formula & system & functional & remark & CBM depth below vacuum [eV] \\
\hline
Ba3ICl5 & sheet, on the lattice of Pb3ICl5 & HSE06@PBE & doubtful & 2.82 \\
WMoS$_{2}$Se$_{2}$ & two-dimensional (2D) nanosheet, +1.5% biaxial strain in its plane & revTPSS & - & 4.24 \\
ScSnSbS$_{4}$ & two-dimensional (2D) nanosheet & WC & doubtful & 4.36 \\
WTe$_{2}$ & two-dimensional (2D) nanosheet & RPBE & - & 3.60 \\
SnGeSb4Te8 & sheet, +1% uniaxial strain along a shortest lattice vector & DFT (PBE) & - & 4.30 \\
MoSTe & two-dimensional (2D) nanosheet & DFT (r2SCAN) & doubtful & 4.84 \\
InGaS$_{2}$ & two-dimensional (2D) nanosheet, on the lattice of InGaSe2 & MS2 & doubtful & 4.88 \\
SnGeSe$_{2}$ & two-dimensional (2D) nanosheet & r2SCAN+rVV10 & - & 3.93 \\
InGaSSe & sheet, -0.75% biaxial strain in its plane & DFT (PBE) & doubtful & 4.58 \\
HfZrSeS$_{3}$O$_{2}$ & two-dimensional (2D) nanosheet & HSEsol & doubtful & 3.65 \\
Sb$_{4}$S$_{3}$Te$_{3}$ & two-dimensional (2D) nanosheet, +1% biaxial strain in its plane & DFT (PBE) & doubtful & 5.11 \\
BiSbS$_{3}$ & two-dimensional (2D) nanosheet, +1.5% uniaxial strain in its plane, at right angles to a shortest lattice vector & DFT (LDA) & doubtful & 5.36 \\
Sc2Te3 & sheet & DFT (PBEsol) & - & 4.82 \\
HfSSe & sheet & DFT (PBE) & - & 5.01 \\
MoW3S2Se6 & sheet, -1.5% biaxial strain in its plane & HSE06@PBE & doubtful & 3.14 \\
CdI$_{2}$ & two-dimensional (2D) nanosheet, +2% biaxial strain in its plane & vdW-DF2 & - & 4.58 \\
H$_{2}$MnO$_{2}$ & two-dimensional (2D) nanosheet, +1% biaxial strain in its plane & PW91 & - & 1.22 \\
PbO & sheet & hybrid DFT (HSE06) & - & 1.74 \\
Ga4Te2SeS & sheet & SCAN & doubtful & 3.76 \\
ScSbSeTe$_{2}$ & two-dimensional (2D) nanosheet, on the lattice of AsSbSeTe2 & DFT (PBE) & - & 4.20 \\
GeGaSbTe4 & sheet, +3.6% biaxial strain in its plane & rSCAN & doubtful & 5.22 \\
MnP$_{2}$GeSe$_{6}$ & two-dimensional (2D) nanosheet & DFT (PBE) & - & 4.36 \\
SnPt3S2Se6 & sheet, -1.6% uniaxial strain along a shortest lattice vector & RPBE & - & 4.31 \\
CrGeTe3 & sheet, +1.2% biaxial strain in its plane & DFT (LDA) & - & 4.90 \\